First-principles data

rMS-RPBEl predicts that tetragonal MnCuO2 (I4_122) (remark: doubtful: it includes the strain energy of another functional's geometry) has an enthalpy of formation of -0.95 eV per atom.

OFR2 predicts that orthorhombic Ba3Sr2Pd (Immm) (remark: doubtful: it includes the strain energy of another functional's geometry) has an enthalpy of formation of -0.20 eV per atom.

DFT (LDA) gives hexagonal Y3MnAl3SiGe (P-6) an enthalpy of formation of -0.67 eV per atom.

PET-MAD-S 1.6 (machine-learned potential) gives tetragonal CdBe2HgTe4 (I-42m) an enthalpy of formation of -0.40 eV per atom.

DFT (LDA) gives orthorhombic Ca2AlGa7 (C222) (remark: doubtful: it includes the strain energy of another functional's geometry) an enthalpy of formation of -0.40 eV per atom.

DFT-PBEsol predicts that W2Fe3Si (P63/mmc) has an enthalpy of formation of -0.31 eV per atom.

r²SCAN+SOC predicts that tetragonal Nb3Al2 (P4/mbm) (remark: doubtful: it includes the strain energy of another functional's geometry) has an enthalpy of formation of -0.34 eV per atom.

r²SCAN+SOC predicts that Ta3TiVC5 (I4mm) (remark: doubtful: it includes the strain energy of another functional's geometry) has an enthalpy of formation of -0.78 eV per atom.